Computed values

Within SCAN, caesium lead bromide (CsPbBr$_{3}$) in Pm$\bar{3}$m (on the lattice of CsPbI3) is found to have an electron effective mass of 0.29 electron masses.

Within rVV10, ScGe$_{2}$SbS$_{5}$ in P3m1 (remark: doubtful) is found to have an electron effective mass of 0.73 electron masses.

Within GGA-PBE, Ag$_{3}$AsSe$_{3}$ in R3c (-3% biaxial strain in the (0001) plane, other dimensions held) is found to have an electron effective mass of 0.32 electron masses.

SnGeSiS6 in P2 was studied in GGA-PBE, where its electron effective mass equals 0.21 electron masses.

vacancy-ordered double perovskite cesium hexachlorostannate(IV) in Fm$\bar{3}$m (+2.4% biaxial strain in the (001) plane) was studied in vdW-DF-cx, where its electron effective mass equals 0.57 electron masses.

ScIn4Al3N8 in Pm (on the lattice of ScGa4Al3N8) was studied in GGA-PBEsol, where its electron effective mass equals 0.25 electron masses.

α-quartz germanium oxide in P3$_{2}$21 was studied in GGA-PBEsol, where its electron effective mass equals 0.40 electron masses.

A 2D sheet of titanium(II) bromide (TiBr$_{2}$) (on the lattice of ZrBr2) was studied in DFT-LDA (remark: doubtful: the gap is so narrow that the bands may be inverted), where its electron effective mass equals 1.02 electron masses.

Within GGA-PBE, tetragonal strontium magnesium tungstate (-2% biaxial strain in the (001) plane) (remark: doubtful) is found to have an electron effective mass of 1.28 electron masses.

In4SeS3 in P3m1 was studied in optB88-vdW, where its electron effective mass equals 0.11 electron masses.

Ag$_{2}$BiGaO$_{4}$ in P$\bar{3}$m1 was studied in DFT-LDA, where its electron effective mass equals 0.39 electron masses.

CdZn$_{3}$SeTe$_{3}$ in P3m1 was studied in PBE+D3(BJ), where its electron effective mass equals 0.09 electron masses.

Within GGA-PBEsol, ScInAlN$_{3}$ in P3m1 is found to have an electron effective mass of 0.60 electron masses.

SrCaZr2O6 in P4/mmm was studied in r2SCAN meta-GGA, where its electron effective mass equals 0.52 electron masses.

In$_{2}$Ga$_{3}$P$_{2}$As$_{3}$ in Imm2 (at 4 GPa) was studied in GGA-PBEsol, where its electron effective mass equals 0.05 electron masses.

Within GGA-PBEsol, Y3Sc2InN6 in Cm (-2.25% biaxial strain in the (010) plane, other dimensions held) is found to have an electron effective mass of 0.32 electron masses.

Within r2SCAN meta-GGA, scheelite-type yttrium vanadate in I4$_{1}$/a (remark: doubtful) is found to have an electron effective mass of 3.24 electron masses.

Within GGA-PBEsol, Y$_{2}$Sc$_{3}$InN$_{6}$ in P3m1 is found to have an electron effective mass of 0.31 electron masses.

Within GGA-PBE, InNO3 in R3m (remark: doubtful) is found to have an electron effective mass of 1.70 electron masses.

Within revPBE, LaYAl$_{2}$O$_{6}$ in R32 (+2.4% uniaxial strain along [0001]) is found to have an electron effective mass of 1.27 electron masses.

SnGeSi$_{4}$N$_{8}$ in Pm (-2.4% uniaxial strain along [100]) was studied in GGA-PBE, where its electron effective mass equals 0.42 electron masses.

Within SCAN, Ge$_{2}$ZrHfO$_{6}$ in Amm2 (on the lattice of Ge2ZrTiO6) is found to have an electron effective mass of 0.53 electron masses.

Within DFT-LDA, ordered AlP$_{0.25}$As$_{0.75}$ in Cc (remark: doubtful) is found to have an electron effective mass of 0.32 electron masses.

Within PBE+U, LiMn2N2F2 in Cm (+0.5% biaxial strain in the (001) plane) (remark: not the ground state; doubtful) is found to have an electron effective mass of 0.94 electron masses.

SiPS$_{3}$ in Pc was studied in r2SCAN meta-GGA, where its electron effective mass equals 0.70 electron masses.

Within SCAN, Ga$_{2}$Al$_{2}$SbAs$_{3}$ in P$\bar{4}$m2 is found to have an electron effective mass of 0.09 electron masses.

Ge$_{3}$Zr$_{2}$TiO$_{9}$ in Amm2 was studied in GGA-PBEsol (remark: doubtful), where its electron effective mass equals 0.63 electron masses.

A 2D sheet of indium(II) selenide (InSe) was studied in GGA-PBEsol, where its electron effective mass equals 0.17 electron masses.

Within optB88-vdW, WMoTeSe$_{3}$ in P1 (+2% uniaxial strain along [001], other dimensions held) is found to have an electron effective mass of 0.78 electron masses.

Within r2SCAN meta-GGA, NbVMoO$_{8}$ in Cm (+2% uniaxial strain along [001], other dimensions held) is found to have an electron effective mass of 1.32 electron masses.

SrPbHf$_{2}$O$_{6}$ in P4/mmm was studied in optB88-vdW (remark: doubtful), where its electron effective mass equals 0.85 electron masses.

Within DFT-LDA, ordered In$_{0.5}$Al$_{1.5}$O$_{3}$ in R$\bar{3}$ (R-3 order with 50% unlike pairs) is found to have an electron effective mass of 0.35 electron masses.